DFT results

DFT-r2SCAN predicts that a Hf2Au8Zn(001) slab (space group Immm) (12.7-Å-thick slab) has a density of states within about 0.2 eV of the Fermi level of 0.375 states/eV per atom.
DFT-r2SCAN predicts that PdCo2NiGe2 (space group P3m1) has a density of states within about 0.2 eV of the Fermi level of 0.503 states/eV per atom, a spin polarisation near the Fermi level of -18.99 % and a largest spin moment on one atom of 1.294 μB.
DFT-HSE06 predicts that a LuLaO2(11-20) slab (space group R-3m) (8.4-Å-thick slab) has a density of states within about 0.2 eV of the Fermi level of 0.350 states/eV per atom.
MGGAC predicts that a MgHfZrPd(110) slab (space group P4mm) (6.9-Å-thick slab) has a density of states within about 0.2 eV of the Fermi level of 0.852 states/eV per atom.
DFT-PBEsol gives an Ag3ZnIn3(0001) slab (space group P6_3/mmc) (6.7-Å-thick slab) a density of states within about 0.2 eV of the Fermi level of 0.565 states/eV per atom.
DFT-PBEsol predicts that MnCo5 (space group P4/mmm) (remark: doubtful) has a density of states within about 0.2 eV of the Fermi level of 1.420 states/eV per atom, a spin polarisation near the Fermi level of -31.09 % and a largest spin moment on one atom of 1.642 μB.
DFT-PBEsol predicts that a FeB-type zirconium monogermanide(110) slab (5.1-Å-thick slab) has a density of states within about 0.2 eV of the Fermi level of 0.706 states/eV per atom.
DFT-HSE06 gives a CoNi2Cu(11-20) slab (space group R-3m) (6.2-Å-thick slab) (remark: doubtful: the run may have ended in a false, metastable or unconverged electronic or spin state) a density of states within about 0.2 eV of the Fermi level of 0.214 states/eV per atom, a spin polarisation near the Fermi level of 8.64 % and a largest spin moment on one atom of 2.279 μB.
DFT-HSE06 predicts that the (100) surface of BaSr2Pd2 (space group Cmc21) (6.7 Å film) has a density of states within about 0.2 eV of the Fermi level of 0.600 states/eV per atom.
DFT-r2SCAN predicts that the (11-20) surface of CaZn (space group R-3m) (6.5 Å film) has a density of states within about 0.2 eV of the Fermi level of 0.826 states/eV per atom.
vdW-DF-C09 gives a LaY2Cu(110) slab (space group P4/mmm) (4.9-Å-thick slab) a density of states within about 0.2 eV of the Fermi level of 1.110 states/eV per atom.
BLYP predicts that a MgZrPtAg(110) slab (space group F-43m) (9.3-Å-thick slab) has a density of states within about 0.2 eV of the Fermi level of 0.668 states/eV per atom.